When NbCo5Al4 (No. 123) is calculated with MS1, the average DOS within approximately ±0.4 eV of the Fermi level is 0.374 states/eV per atom.
When a neutral Ag vacancy in Mg2Au9Ag (No. 123) (48 atoms per supercell) is calculated with DFT (PBEsol), the average DOS within approximately ±0.4 eV of the Fermi level is 0.305 states/eV per atom.
We ran vdW-DF-cx on La2CoAl8 (No. 123) and found that its average DOS within approximately ±0.4 eV of the Fermi level is 0.360 states/eV per atom.
When TaV3Pt4 (Fmm2) is calculated with DFT (r2SCAN), the average DOS within approximately ±0.4 eV of the Fermi level is 0.891 states/eV per atom and the alloy formation enthalpy from the Pmma parent compounds VPt and TaPt is 0.454 meV/atom.
We ran hybrid DFT (HSE06) on a Cd-on-In substitution in WPt6In (No. 123) (on 1 of 4 sublattice sites) and found that its average DOS within approximately ±0.4 eV of the Fermi level is 0.438 states/eV per atom.
When LaY2B6 (No. 166) is calculated with HSEsol, the average DOS within approximately ±0.4 eV of the Fermi level is 0.301 states/eV per atom.
We ran SG4 on PbTe3 (P4/mmm) and found that its average DOS within approximately ±0.4 eV of the Fermi level is 0.444 states/eV per atom.
We ran DFT (r2SCAN) on a neutral Si vacancy (site 3 of 6) in V2Co3NiSi6 (R3m) (36-atom cell) and found that its average DOS within approximately ±0.4 eV of the Fermi level is 0.446 states/eV per atom.
We ran DFT (r2SCAN) on a Mn-on-Ti substitution in CsCl-type TiRu (x_Mn = 25%) and found that its average DOS within approximately ±0.4 eV of the Fermi level is 0.409 states/eV per atom, its spin polarization around the Fermi energy is 45.09 %, its total spin magnetic moment of the cell is 3.45 Bohr magnetons and its largest on-site spin moment is 3.623 Bohr magnetons.
We ran DFT (PBEsol) on neutral antisite Cu on the Zn sublattice (13-fold site) in Au2CuZn4 (No. 166) (28 atoms per supercell) (remark: doubtful) and found that its average DOS within approximately ±0.4 eV of the Fermi level is 0.244 states/eV per atom.
We ran BEEF-vdW on Pt2Ag3 (No. 166) and found that its average DOS within approximately ±0.4 eV of the Fermi level is 0.403 states/eV per atom.
When a Ni-on-Mn substitution in theta-manganese mononitride (on 1 of 16 sublattice sites) is calculated with r2SCAN+rVV10, the average DOS within approximately ±0.4 eV of the Fermi level is 0.294 states/eV per atom, the spin polarization around the Fermi energy is 3.35 % and the largest on-site spin moment is 3.457 Bohr magnetons.
We ran vdW-DF-C09 on a neutral La vacancy in La2Ag3Cu2 (No. 12) (28 atoms per supercell) and found that its average DOS within approximately ±0.4 eV of the Fermi level is 0.583 states/eV per atom.
We ran DFT (PBEsol) on Fe9PtPdNi (No. 38) and found that its average DOS within approximately ±0.4 eV of the Fermi level is 1.268 states/eV per atom, its spin polarization around the Fermi energy is -28.03 % and its largest on-site spin moment is 2.662 Bohr magnetons.
When HfZr2S2Te3Se (No. 8) is calculated with TM, the average DOS within approximately ±0.4 eV of the Fermi level is 0.216 states/eV per atom.
We ran DFT (PBEsol) on a neutral Eu vacancy in EuRu2P2 (I4/mmm) (25-atom cell) and found that its average DOS within approximately ±0.4 eV of the Fermi level is 1.187 states/eV per atom, its spin polarization around the Fermi energy is 71.05 %, its total spin magnetic moment of the cell is 27.06 Bohr magnetons and its largest on-site spin moment is 6.668 Bohr magnetons.